Calculated properties

ZrTi<sub>2</sub>CrC<sub>4</sub> (C2/m, No. 12), (001)-plane biaxial strain: +1%; GGA-PBEsol; density of states within about 0.2 eV of the Fermi level 0.429 states/eV per atom; spin polarisation near the Fermi level 43.07 %; largest spin moment on one atom 1.361 μB; energy relative to the unstrained cell 3.119 meV/atom; mean in-plane stress, positive in tension 5.063 GPa
MnPtPdNi (Pmmm, No. 47); r²SCAN; density of states within about 0.2 eV of the Fermi level 0.579 states/eV per atom; mean Fermi velocity 4.740 10⁵ m/s; spin polarisation near the Fermi level -21.07 %; largest spin moment on one atom 3.907 μB
PbSi<sub>4</sub> (R3m, No. 160); WC; density of states within about 0.2 eV of the Fermi level 0.146 states/eV per atom
HfO (Fm-3m, No. 225); GGA-PBEsol; density of states within about 0.2 eV of the Fermi level 0.462 states/eV per atom; mean Fermi velocity 7.566 10⁵ m/s
In<sub>2</sub>Ga<sub>3</sub>Sb<sub>5</sub> (R3m, No. 160); optB88-vdW; density of states within about 0.2 eV of the Fermi level 0.038 states/eV per atom
TiMoGe<sub>2</sub> (P-6m2, No. 187), biaxially strained by +2.4% in the (0001) plane, cell otherwise fixed; GGA-PBE; density of states within about 0.2 eV of the Fermi level 0.673 states/eV per atom; mean Fermi velocity 3.348 10⁵ m/s; energy relative to the unstrained cell 15.50 meV/atom; mean in-plane stress, positive in tension 5.983 GPa
CoNi3GeSi3 (Pm), at 3 GPa; GGA-PBEsol; density of states within about 0.2 eV of the Fermi level 0.270 states/eV per atom
ω-Ti, at p = 8 GPa; GGA-PBEsol (remark: doubtful: the average over energy may be far from the value at the Fermi level itself, and can even change the other way); density of states within about 0.2 eV of the Fermi level 0.937 states/eV per atom
ZrMoMn2Ru4 (R-3m), +1.5% biaxial strain in the (0001) plane; r²SCAN; density of states within about 0.2 eV of the Fermi level 0.643 states/eV per atom; spin polarisation near the Fermi level 68.07 %; largest spin moment on one atom 3.775 μB
Pb2CuIn (P4/mmm), on the lattice of Pt2CuIn; TPSS; density of states within about 0.2 eV of the Fermi level 0.300 states/eV per atom; mean Fermi velocity 12.30 10⁵ m/s
rocksalt ZrN (Fm-3m, No. 225); PW91; density of states within about 0.2 eV of the Fermi level 0.335 states/eV per atom; mean Fermi velocity 10.14 10⁵ m/s
AlB2-type HfB<sub>2</sub> (P6/mmm, No. 191), +1.6% axial strain along [0001] at fixed cross-section; GGA-PBEsol; density of states within about 0.2 eV of the Fermi level 0.100 states/eV per atom; energy relative to the unstrained cell 3.406 meV/atom; uniaxial stress, positive in tension 7.189 GPa